We ran B1WC on CsTiO$_6$Cl (#149) (under biaxial strain of +1.2% in the (0001) plane) and found that its theoretical bandgap energy is 2.7 eV.

When Sr$_2$PbSnO$_6$ (#14) is calculated with r2SCAN, the direction-averaged optical dielectric constant is 4.802 and the long-wavelength index of refraction (isotropic average) is 2.191.